Simulation summary

With r²SCAN+rVV10, we obtain for 2,2,6,6-tetramethyl-3,5-heptanedione (enol) adsorbed on amorphous SiO2 with 4.1 F per nm² (coverage 0.69 per nm², intact) (remark: one small patch, and a learned potential made the glass; the surface is metastable, as it has a lower form) a deformation energy of the surface of 0.04 eV, a deformation energy of the adsorbate of 0.01 eV, an interaction energy of the deformed adsorbate and surface of -0.84 eV and a nonlocal dispersion term of the adsorption energy of -0.53 eV.

With r²SCAN+rVV10, we obtain for PH3 adsorbed on bare α-Al2O3(0001) (coverage 0.73 per nm², intact) a deformation energy of the surface of 0.20 eV, a deformation energy of the adsorbate of 0.08 eV, an interaction energy of the deformed adsorbate and surface of -1.24 eV, a nonlocal dispersion term of the adsorption energy of -0.14 eV, a zero-point energy change on adsorption of 0.08 eV and a highest harmonic wavenumber of the adsorbate of 2483 cm-1.

With r²SCAN+rVV10, we obtain for HCOOH/a-InGaZnO4, clean amorphous surface (undissociated, 0.86 molecules/nm²) (remark: one small patch, and a learned potential made the glass; at best metastable, as a reacted form is lower in r2SCAN+rVV10) a deformation energy of the surface of 0.23 eV, a deformation energy of the adsorbate of 0.22 eV, an interaction energy of the deformed adsorbate and surface of -1.95 eV, a nonlocal dispersion term of the adsorption energy of -0.19 eV, a zero-point energy change on adsorption of 0.04 eV and a highest harmonic wavenumber of the adsorbate of 3085 cm-1.

Calculations on Mo(CO)6 on Ir(111) with one fcc-hollow O per four surface Ir atoms in a (2×2) arrangement (undissociated, 0.98 molecules/nm²) with r²SCAN+rVV10 (remark: partly dissociated, with a bond stretched by over 18%; at best metastable, as a reacted form is lower in r2SCAN+rVV10; a bond of the surface opens) yield a deformation energy of the surface of 3.24 eV, a deformation energy of the adsorbate of 2.32 eV, an interaction energy of the deformed adsorbate and surface of -7.51 eV and a nonlocal dispersion term of the adsorption energy of -0.74 eV.

With r²SCAN+rVV10, we obtain for MeOH adsorbed on Si(100)-(2×1), with one NH2 and one H on each dimer, and every NH2 on the same side of the row (undissociated, 0.85 molecules/nm²) a deformation energy of the surface of 0.05 eV, a deformation energy of the adsorbate of 0.02 eV, an interaction energy of the deformed adsorbate and surface of -0.67 eV, a nonlocal dispersion term of the adsorption energy of -0.13 eV, a zero-point energy change on adsorption of 0.04 eV and a highest harmonic wavenumber of the adsorbate of 3270 cm-1.

With r²SCAN+rVV10, we obtain for trimethyl(pyrrolidino)silane adsorbed on hydroxylated monoclinic HfO2(-111), with 2.3 terminal OH and 2.3 bridging OH per nm² (coverage 0.76 per nm², intact) a deformation energy of the surface of 0.35 eV, a deformation energy of the adsorbate of 0.45 eV, an interaction energy of the deformed adsorbate and surface of -2.17 eV and a nonlocal dispersion term of the adsorption energy of -0.74 eV.

With r²SCAN+rVV10, we obtain for BF3 adsorbed on bare monoclinic ZrO2(-111) (coverage 0.75 per nm², intact) a deformation energy of the surface of 1.01 eV, a deformation energy of the adsorbate of 2.59 eV, an interaction energy of the deformed adsorbate and surface of -6.08 eV, a nonlocal dispersion term of the adsorption energy of -0.26 eV, a zero-point energy change on adsorption of 0.03 eV and a highest harmonic wavenumber of the adsorbate of 1282 cm-1.

With r²SCAN+rVV10, we obtain for (benzene)(1,3-cyclohexadiene)ruthenium adsorbed on amorphous Si2N2O with 1.7 NH2, 3.4 OH and 3.4 NH per nm² (coverage 0.85 per nm², intact) (remark: one small patch, and a learned potential made the glass; the surface is metastable, as it has a lower form) a deformation energy of the surface of 0.06 eV, a deformation energy of the adsorbate of 0.02 eV, an interaction energy of the deformed adsorbate and surface of -0.95 eV and a nonlocal dispersion term of the adsorption energy of -0.58 eV.

Calculations on methanol vapor adsorbed on unpassivated Ru(0001) (undissociated, 0.99 molecules/nm²) with r²SCAN+rVV10 yield a deformation energy of the surface of 0.03 eV, a deformation energy of the adsorbate of 0.02 eV, an interaction energy of the deformed adsorbate and surface of -0.96 eV, a nonlocal dispersion term of the adsorption energy of -0.25 eV, a zero-point energy change on adsorption of 0.05 eV and a highest harmonic wavenumber of the adsorbate of 3676 cm-1.

With r²SCAN+rVV10, we obtain for H2S/NH-terminated TiN(111), NH filling the next N layer (undissociated, 1.08 molecules/nm²) (remark: an idealized termination) a deformation energy of the surface of 0.03 eV, a deformation energy of the adsorbate of 0.00 eV, an interaction energy of the deformed adsorbate and surface of -0.29 eV, a nonlocal dispersion term of the adsorption energy of -0.14 eV, a zero-point energy change on adsorption of 0.04 eV and a highest harmonic wavenumber of the adsorbate of 2691 cm-1.

Calculations on SiH(NMe2)3 adsorbed on bare RuAl(110) (undissociated, 1.00 molecules/nm²) with r²SCAN+rVV10 (remark: at best metastable, as a reacted form is lower in r2SCAN+rVV10) yield a deformation energy of the surface of 0.23 eV, a deformation energy of the adsorbate of 0.84 eV, an interaction energy of the deformed adsorbate and surface of -2.68 eV and a nonlocal dispersion term of the adsorption energy of -0.82 eV.

Calculations on atomic N adsorbed on hydroxylated bixbyite In2O3(111), with 3.4 bridging OH per nm² (surface coverage 0.56 /nm²) with r²SCAN+rVV10 (remark: the gap nearly closes, so it's sensitive to the cell and method; a bond of the surface opens) yield a deformation energy of the surface of 2.90 eV, an interaction energy of the deformed adsorbate and surface of -5.00 eV, a nonlocal dispersion term of the adsorption energy of -0.11 eV, a zero-point energy change on adsorption of 0.10 eV and a highest harmonic wavenumber of the adsorbate of 1151 cm-1.